Computed values

LAK on r2SCAN geometries predicts that R3m InGaZnO₄ with 25% of the Zn atoms replaced by Ti (3.1×10²¹ cm⁻³) (Ga/Zn layer-ordered crystal, periodic neutral dopants on Cs sites, pristine r2SCAN cell, no SOC) (remark: not checked against measurements; another form is close in energy, and other methods may prefer it; the valence band edge is ill-defined) has a ΔE_VBM (doped − undoped, lowest sublevel, maj. spin) of -2.052 eV, a spectral weight carried by the lowest level split from the top of the valence band, for majority spin of 8 %, a change in energy with doping of the next-to-lowest level split from the top of the valence band, for majority spin of -1.037 eV, a majority-spin spectral weight carried by the second-lowest level arising from the splitting of the valence band maximum (VBM) of 12 %, a shift on doping of the third-lowest level into which the valence band edge splits, majority spin of -0.890 eV and a share of spectral weight in the third-lowest sublevel of the split VBM, majority spin of 10 %.

DFT-r2SCAN gives heavily cadmium-doped GaP (F-43m, 1.5×10²¹ dopant atoms/cm³ on 6.25% of the gallium sites) (periodically doped with neutral impurities, r2SCAN cell parameters from before doping, excluding SOC) (remark: not checked against measurements) an energy shift upon doping of the lowest component of the split valence band maximum of -0.803 eV, a share of the valence-band-edge spectral weight in the lowest split level of 8 %, a shift of the second-lowest VBM sublevel (doped − undoped) of 0.194 eV and a spectral weight of the second-lowest sublevel of the split valence band edge of 90 %.

TASK on r2SCAN geometries gives diamond (Fd-3m) with In_C defects at a concentration of 2.8×10²¹ cm⁻³ (site fraction 1.56%) (periodically doped with neutral impurities, r2SCAN cell parameters from before doping, excluding SOC) (remark: not checked against measurements; its carriers are neither clearly free nor bound; the valence band edge is ill-defined) a ΔE_VBM (doped − undoped, lowest sublevel, maj. spin) of -0.903 eV, a spectral weight carried by the lowest level split from the top of the valence band, for majority spin of 49 %, a change in energy with doping of the next-to-lowest level split from the top of the valence band, for majority spin of 0.965 eV and a majority-spin spectral weight carried by the second-lowest level arising from the splitting of the valence band maximum (VBM) of 45 %.

LAK on r2SCAN geometries gives AlP (F-43m) with Si replacing 1.56% of the P atoms (3.8×10²⁰ cm⁻³) (periodically repeated neutral impurity with -43m point symmetry, at the pure host's r2SCAN lattice constants, SOC not included) (remark: not checked against measurements; another form is close in energy, and other methods may prefer it; its carriers are neither clearly free nor bound; the valence band edge is ill-defined) a ΔE_VBM (doped − undoped, lowest sublevel, maj. spin) of -0.143 eV, a spectral weight carried by the lowest level split from the top of the valence band, for majority spin of 44 %, a change in energy with doping of the next-to-lowest level split from the top of the valence band, for majority spin of 0.182 eV and a majority-spin spectral weight carried by the second-lowest level arising from the splitting of the valence band maximum (VBM) of 54 %.

TASK on r2SCAN geometries predicts that Mg-substituted 3C-SiC (F-43m, 1.56% of the Si sublattice, dopant concentration 7.6×10²⁰ cm⁻³) (periodically doped with neutral impurities, r2SCAN cell parameters from before doping, excluding SOC) (remark: not checked against measurements; the valence band edge is ill-defined) has a ΔE_VBM (doped − undoped, lowest sublevel, maj. spin) of -0.245 eV, a spectral weight carried by the lowest level split from the top of the valence band, for majority spin of 24 %, a change in energy with doping of the next-to-lowest level split from the top of the valence band, for majority spin of 0.070 eV and a majority-spin spectral weight carried by the second-lowest level arising from the splitting of the valence band maximum (VBM) of 75 %.

DFT-r2SCAN predicts that ZnSe (F-43m) with As replacing 1.56% of the Se atoms (3.4×10²⁰ cm⁻³) (periodically doped with neutral impurities, r2SCAN cell parameters from before doping, excluding SOC) (remark: not checked against measurements; its carriers are neither clearly free nor bound; the valence band edge is ill-defined) has an energy shift upon doping of the lowest component of the split valence band maximum of -0.172 eV, a share of the valence-band-edge spectral weight in the lowest split level of 33 %, a shift of the second-lowest VBM sublevel (doped − undoped) of 0.153 eV and a spectral weight of the second-lowest sublevel of the split valence band edge of 66 %.

DFT-r2SCAN predicts that diamond-structure Si (Fd-3m) in which V replaces 1.56% of the atoms (N_V = 7.7×10²⁰ cm⁻³) (periodically doped with neutral impurities, r2SCAN cell parameters from before doping, excluding SOC) (remark: not checked against measurements; its carriers are neither clearly free nor bound; the valence band edge is ill-defined) has a doping-induced shift of the lowest level of the split valence band edge (minority spin) of -0.559 eV, a host VBM character of the lowest VBM-derived minority-spin level of 10 %, a doping-induced valence-band-edge shift ΔEv for the second-lowest split component (minority spin) of 0.042 eV and a spectral weight of the second-lowest-energy component of the split valence band maximum in the minority-spin channel of 84 %.

HSE06 on r2SCAN geometries predicts that MgZnO₂(Pmc21):W_Mg 12.5%, 2.6×10²¹ cm⁻³ (chemically ordered alloy, periodic neutral impurities, r2SCAN lattice of the undoped host, spin-orbit coupling neglected) (remark: not checked against measurements; the host is distorted throughout the cell) has a doping-induced shift of the lowest level of the split valence band edge (minority spin) of -0.518 eV, a host VBM character of the lowest VBM-derived minority-spin level of 10 %, a doping-induced valence-band-edge shift ΔEv for the second-lowest split component (minority spin) of -0.353 eV, a spectral weight of the second-lowest-energy component of the split valence band maximum in the minority-spin channel of 16 %, a doping-induced shift of the third-lowest split valence-band-edge level in the minority-spin channel of 0.072 eV and a spectral weight of the third-lowest level into which the valence band edge splits, minority spin of 43 %.

LAK on r2SCAN geometries gives P63mc AlN containing 1.3×10²¹ cm⁻³ of P_N substitutional defects (2.78% of N sites) (periodically doped with neutral impurities, r2SCAN cell parameters from before doping, excluding SOC) (remark: not checked against measurements; the valence band edge is ill-defined) an energy shift upon doping of the lowest component of the split valence band maximum of -0.228 eV, a share of the valence-band-edge spectral weight in the lowest split level of 63 %, a shift of the second-lowest VBM sublevel (doped − undoped) of 0.497 eV and a spectral weight of the second-lowest sublevel of the split valence band edge of 34 %.

LAK on r2SCAN geometries gives GaN in the P63mc structure containing 6.1×10²⁰ calcium impurities per cubic centimeter on 1.39% of the gallium lattice positions (periodically doped with neutral impurities, r2SCAN cell parameters from before doping, excluding SOC) (remark: not checked against measurements; its carriers are neither clearly free nor bound; the valence band edge is ill-defined) a doping-induced shift of the lowest level of the split valence band edge (minority spin) of -0.084 eV, a host VBM character of the lowest VBM-derived minority-spin level of 33 %, a doping-induced valence-band-edge shift ΔEv for the second-lowest split component (minority spin) of 0.074 eV and a spectral weight of the second-lowest-energy component of the split valence band maximum in the minority-spin channel of 64 %.

DFT-r2SCAN predicts that β-Ga₂O₃ (C2/m) with substitutional Mn_Ga at a concentration of 3.2×10²¹ cm⁻³ (8.33% of Ga sites) (ordered array of neutral impurities, 6 nearest-neighbor O, pure host's r2SCAN lattice, local symmetry Cs, spin-orbit coupling neglected) (remark: not checked against measurements; another form is close in energy, and other methods may prefer it) has a ΔE_VBM (doped − undoped, lowest sublevel, maj. spin) of -0.131 eV, a spectral weight carried by the lowest level split from the top of the valence band, for majority spin of 14 %, a change in energy with doping of the next-to-lowest level split from the top of the valence band, for majority spin of 0.000 eV and a majority-spin spectral weight carried by the second-lowest level arising from the splitting of the valence band maximum (VBM) of 78 %.